DFT results

According to HSE06-D3(BJ)//r2SCAN+rVV10, the reaction Mo(cht)(CO)3 → Mo(cht)(CO)2* + CO (Mo(cht)(CO)3 = tricarbonyl(cycloheptatriene)molybdenum) on amorphous HfO2 with 6.7 OH per 100 Å² of surface (simulation cell cross-section 1.19 nm²) (remark: r2SCAN+rVV10 missed its lab check on barriers; one patch of a glass that a learned potential made; the saddle may be that of another motion) has an activation barrier (from the adsorbed state) of 1.59 eV and a transition-state energy (relative to the separated reactants) of 0.20 eV.
At the transition-state theory on HSE06-D3(BJ)//r2SCAN+rVV10 level, the reaction O-[C3H9Si]* + Co(iPr-amd)2 → O-Co(iPr-amd)* + [C3H9Si]iPr-amd (Co(iPr-amd)2 = bis(N,N'-diisopropylacetamidinato)cobalt) at a full inhibitor layer of (dimethylamino)trimethylsilane (bound by SiMe3(NMe2) + H* → SiC3H9* + C2H7N; 0.7 per nm²) on methylated amorphous SiO2 with 2.8 Si-CH3/nm² and 1.4 OH/nm² (model of SiOCH) (at a gas pressure of 10 Pa, in a 1.45 nm² simulation cell) (remark: not checked against measurements; one patch of a glass that a learned potential made; the slab may have a lower form; with estimated vibrations) shows a log10 of the rate constant of the reaction from the adsorbed state in s⁻¹ (250 °C) of -12.3.
According to transition-state theory on rev-vdW-DF2//r2SCAN+rVV10, the reaction RuO4 → RuO3* + O* at a full inhibitor layer of butyl(dimethylamino)dimethylsilane (bound by SiMe2(nBu)(NMe2) → SiC8H20N* + ½ H2; 1.3 per nm²), less one molecule per cell, on clean Cu(111) (at a gas pressure of 10 Pa, in a 1.48 nm² simulation cell) (remark: not checked against measurements; with estimated vibrations) has a Arrhenius activation energy of the reaction from the adsorbed state (250 °C) of 0.80 eV, a log10 of the rate constant of the reaction from the adsorbed state in s⁻¹ (250 °C) of 5.5, a log10 of the reverse rate constant in s⁻¹ (250 °C) of 9.0 and a log10 of the forward rate per site in s⁻¹, ignoring the reverse reaction (250 °C) of 4.2.
According to optB88-vdW//r2SCAN+rVV10, the reaction Hf(NMe2)4 → C8H23HfN4* + H* (by C-H scission; Hf(NMe2)4 = tetrakis(dimethylamido)hafnium) at a full inhibitor layer of 1,3-diisopropylimidazol-2-ylidene (bound by IiPr → C9H15N2* + ½ H2; 1.9 per nm²), less one molecule per cell, on clean Ru(0001) (simulation cell cross-section 1.57 nm²) (remark: not checked against measurements) has a reaction energy (from the separated reactants to the adsorbed products) of -1.54 eV.
At the transition-state theory on rev-vdW-DF2//r2SCAN+rVV10 level, the reaction [C5H14NSi]* + ZrCp(NMe2)3 → NMe2* + [C5H14NSi]Zr(C5H5)(NMe2)2* (ZrCp(NMe2)3 = (cyclopentadienyl)tris(dimethylamido)zirconium) at a full inhibitor layer of (dimethylamino)trimethylsilane (bound by SiMe3(NMe2) → SiC5H14N* + ½ H2; 2.0 per nm²) on clean W(110) (at a gas pressure of 10 Pa, in a 1.48 nm² simulation cell) (remark: not checked against measurements; from a constrained structure, not a true saddle; the final products' energy is unknown; with estimated vibrations) shows a log10 of the net rate per site in s⁻¹, ignoring competing reactions (150 °C) of -36.4, a log10 of the net rate per site in s⁻¹, ignoring competing reactions (250 °C) of -30.8 and a log10 of the net rate per site in s⁻¹, ignoring competing reactions (350 °C) of -27.0.
At the transition-state theory on optB88-vdW//r2SCAN+rVV10 level, the reaction [C6H6N]* + InMe3 → Me* + [C6H6N]InMe2 (InMe3 = trimethylindium) at a full inhibitor layer of aniline (bound by aniline → C6H6N* + ½ H2; 4.5 per nm²) on bare TiN(100) (1.78 nm² cell, gas at 10 Pa) (remark: not checked against measurements; no saddle was found; the products lie above the transition state; with estimated vibrations) shows a log10 of the reaction probability per collision (250 °C) of -18.0.